DFT results

Cu2InGa4 (space group C2/m), +3% biaxial strain in the (100) plane, other dimensions held
functional: r²SCAN
remark: doubtful
energy difference ΔE with respect to the unstrained lattice: 14.43 meV atom⁻¹

orthorhombic strontium molybdate(IV), -0.75% uniaxial strain along [001]
functional: r²SCAN
energy difference ΔE with respect to the unstrained lattice: 0.472 meV atom⁻¹
σ (uniaxial, tension positive): -1.583 GPa

atokite (Pd3Sn), -3% biaxial strain in the (001) plane, other dimensions held
functional: LDA
energy difference ΔE with respect to the unstrained lattice: 40.75 meV atom⁻¹
average in-plane stress (σxx + σyy)/2 (tensile > 0): -15.43 GPa

BaPd2AsSb (space group I4/mmm), +4.5% shear strain between [001] and [110]
functional: PET-OMAD-S (machine-learned potential)
energy difference ΔE with respect to the unstrained lattice: 5.511 meV atom⁻¹
shear component of the stress tensor: 1.764 GPa

2H-barium nickelate (space group P6_3/mmc), +2% biaxial strain in the (0001) plane
functional: HSE06
remark: doubtful: two programs disagree under PBEsol
energy difference ΔE with respect to the unstrained lattice: 6.425 meV atom⁻¹

Zr2TiWSi4 (space group Pm), +1.5% biaxial strain in the (001) plane
functional: PET-OMat-S (machine-learned potential)
energy difference ΔE with respect to the unstrained lattice: 6.798 meV atom⁻¹
average in-plane stress (σxx + σyy)/2 (tensile > 0): 4.271 GPa

Ag3TaSSe3 (space group R3m), -2% biaxial strain in the (11-20) plane
functional: PET-OMat-S (machine-learned potential)
energy difference ΔE with respect to the unstrained lattice: 2.837 meV atom⁻¹
average in-plane stress (σxx + σyy)/2 (tensile > 0): -0.779 GPa

HfZrNi2Au (space group Cmmm), -1% biaxial strain in the (001) plane
functional: GGA-PBEsol
energy difference ΔE with respect to the unstrained lattice: 2.680 meV atom⁻¹
average in-plane stress (σxx + σyy)/2 (tensile > 0): -2.441 GPa

InSe (indium monoselenide) (space group C2/m), -1.5% biaxial strain in the (100) plane
functional: HSE06+D3
energy difference ΔE with respect to the unstrained lattice: 1.891 meV atom⁻¹
average in-plane stress (σxx + σyy)/2 (tensile > 0): -0.720 GPa

Ta2Nb2SiC2 (space group R3m), -1.2% biaxial strain in the (0001) plane
functional: PET-OMat-S (machine-learned potential)
energy difference ΔE with respect to the unstrained lattice: 3.663 meV atom⁻¹
average in-plane stress (σxx + σyy)/2 (tensile > 0): -3.537 GPa

Mg4ZnSeTe4 (space group Cm), +1.5% biaxial strain in the (001) plane
functional: GGA-PBEsol
energy difference ΔE with respect to the unstrained lattice: 2.127 meV atom⁻¹
average in-plane stress (σxx + σyy)/2 (tensile > 0): 0.748 GPa

BaGe2As2 (space group P4_2mc), +4.5% shear strain between [001] and [100]
functional: SOGGA11
energy difference ΔE with respect to the unstrained lattice: 4.986 meV atom⁻¹
shear component of the stress tensor: 1.351 GPa

LaYAg3Zn (space group Cm), +2% biaxial strain in the (100) plane, other dimensions held
functional: SevenNet-l3i5 (machine-learned potential)
energy difference ΔE with respect to the unstrained lattice: 7.103 meV atom⁻¹
average in-plane stress (σxx + σyy)/2 (tensile > 0): 2.354 GPa

TiMo7 (space group Cmmm), -3% biaxial strain in the (100) plane
functional: EAM (force field)
energy difference ΔE with respect to the unstrained lattice: 38.20 meV atom⁻¹
average in-plane stress (σxx + σyy)/2 (tensile > 0): -12.91 GPa

WZ indium arsenide, +0.8% biaxial strain in the (10-10) plane
functional: r²SCAN
energy difference ΔE with respect to the unstrained lattice: 1.200 meV atom⁻¹
average in-plane stress (σxx + σyy)/2 (tensile > 0): 0.866 GPa

BaPbSn2O6 (space group Amm2), +1% biaxial strain in the (001) plane, other dimensions held
functional: PET-OMat-S (machine-learned potential)
energy difference ΔE with respect to the unstrained lattice: 2.514 meV atom⁻¹
average in-plane stress (σxx + σyy)/2 (tensile > 0): 2.695 GPa

Cu3AsS4 (space group P-43m), +3% uniaxial strain along [001], other dimensions held
functional: MACE-MPA-0 (machine-learned potential)
energy difference ΔE with respect to the unstrained lattice: 4.147 meV atom⁻¹
σ (uniaxial, tension positive): 2.341 GPa

La2AlLuO6 (space group Pm), +1% uniaxial strain along [001]
functional: GGA-PBEsol
energy difference ΔE with respect to the unstrained lattice: -0.011 meV atom⁻¹
σ (uniaxial, tension positive): 0.087 GPa

D019 Fe3Ga (space group P63/mmc), +2% uniaxial strain along [0001], other dimensions held
functional: CHGNet 0.3.0 (machine-learned potential)
energy difference ΔE with respect to the unstrained lattice: 2.675 meV atom⁻¹
σ (uniaxial, tension positive): 3.434 GPa

Ga2B3N5 (space group Cm), +0.75% biaxial strain in the (010) plane
functional: PET-MAD-S 1.6 (machine-learned potential)
energy difference ΔE with respect to the unstrained lattice: 1.875 meV atom⁻¹
average in-plane stress (σxx + σyy)/2 (tensile > 0): 5.183 GPa

CaMgCo4 (space group F-43m), +1.5% uniaxial strain along [001]
functional: GGA-PBEsol
energy difference ΔE with respect to the unstrained lattice: 0.918 meV atom⁻¹
σ (uniaxial, tension positive): 1.462 GPa

Zn2Ge2PAs3 (space group P1), +2% uniaxial strain along [100], other dimensions held
functional: CHGNet 0.3.0 (machine-learned potential)
energy difference ΔE with respect to the unstrained lattice: 1.660 meV atom⁻¹
σ (uniaxial, tension positive): 1.102 GPa

LiAlSiGeO6 (space group P2), -0.5% biaxial strain in the (010) plane
functional: PET-OMat-S (machine-learned potential)
energy difference ΔE with respect to the unstrained lattice: 0.267 meV atom⁻¹
average in-plane stress (σxx + σyy)/2 (tensile > 0): -0.577 GPa

8H-zinc sulfide, +1.2% biaxial strain in the (11-20) plane
functional: MACE-MPA-0 (machine-learned potential)
energy difference ΔE with respect to the unstrained lattice: 2.244 meV atom⁻¹
average in-plane stress (σxx + σyy)/2 (tensile > 0): 1.484 GPa

Ag3Al5 (space group Cm), -2% biaxial strain in the (001) plane
functional: PET-MAD-S 1.6 (machine-learned potential)
energy difference ΔE with respect to the unstrained lattice: 6.025 meV atom⁻¹
average in-plane stress (σxx + σyy)/2 (tensile > 0): -3.100 GPa

C2N2Te3 (space group Pnma), +1.2% biaxial strain in the (100) plane
functional: r2SCAN+D3(BJ)
energy difference ΔE with respect to the unstrained lattice: 0.486 meV atom⁻¹
average in-plane stress (σxx + σyy)/2 (tensile > 0): 0.256 GPa

La2SnBr2 (space group R-3m), +1% biaxial strain in the (0001) plane
functional: rVV10
energy difference ΔE with respect to the unstrained lattice: 1.324 meV atom⁻¹
average in-plane stress (σxx + σyy)/2 (tensile > 0): 0.587 GPa

tetragonal lanthanum vanadate, +2.25% biaxial strain in the (001) plane, other dimensions held
functional: r²SCAN
energy difference ΔE with respect to the unstrained lattice: 9.520 meV atom⁻¹
average in-plane stress (σxx + σyy)/2 (tensile > 0): 4.468 GPa

CrTiNbN3 (space group P3m1), +0.75% biaxial strain in the (10-10) plane
functional: SevenNet-0 (machine-learned potential)
energy difference ΔE with respect to the unstrained lattice: 0.547 meV atom⁻¹
average in-plane stress (σxx + σyy)/2 (tensile > 0): 1.265 GPa

PtS (space group P42/m), -1% biaxial strain in the (100) plane
functional: GGA-PBEsol
energy difference ΔE with respect to the unstrained lattice: 2.371 meV atom⁻¹
average in-plane stress (σxx + σyy)/2 (tensile > 0): -2.229 GPa

HgZn5S5Se (space group P3m1), -2.4% uniaxial strain along [0001], other dimensions held
functional: Stillinger-Weber (force field)
energy difference ΔE with respect to the unstrained lattice: 5.684 meV atom⁻¹
σ (uniaxial, tension positive): -3.787 GPa

HfOS (hafnium oxysulfide) (space group P2_13), +1.5% uniaxial strain along [001]
functional: PET-OMat-S (machine-learned potential)
energy difference ΔE with respect to the unstrained lattice: 1.518 meV atom⁻¹
σ (uniaxial, tension positive): 2.110 GPa